1. zinc-blende GeSi [F-43m], Sb on Si's site, ordered model, charge +1: r2SCAN meta-GGA distance from Sb to Ge (the 4 nearest Ge) 2.62 Å, stretching force constant between Sb and Ge (the 4 nearest Ge) 6.6 eV/Å²